Simulation summary

crystal & system & functional & largest shift of a host atom [Å] \\
\hline
monoclinic Rb$_{2}$KYF$_{6}$ & Xe$_{i}^{0}$, 40-atom cell & HSE06 hybrid DFT & 2.093 \\